First-principles data

Compound	Case	Functional	Remark	Result
1,2,4-triazole adsorbed on amorphous SiO2 with 2.1 OSiMe3 and 2.1 OH per nm²	adsorbed as the whole molecule, 0.69 per square nanometre	r2SCAN+rVV10	distant slab atoms move, so it may depend on the cell's size; one small patch, and a learned potential made the glass; the surface is metastable, as it has a lower form	length of the shortest O-H···N H-bond, measured from the surface H atom to the acceptor 1.74 Å; largest N-H bond length change, adsorbed minus free molecule 0.014 Å; largest C-N bond length change, adsorbed minus free molecule -0.008 Å; largest Δr(N–N) upon adsorption -0.001 Å
NO on amorphous Si3N4 (4.3 NH2 and 4.3 NH per nm²)	adsorbed as the whole molecule, 0.86 per square nanometre	r2SCAN+rVV10	one small patch, and a learned potential made the glass; the surface is metastable, as it has a lower form	length of the shortest N-H···O H-bond, measured from the surface H atom to the acceptor 2.28 Å; largest N-O bond length change, adsorbed minus free molecule 0.015 Å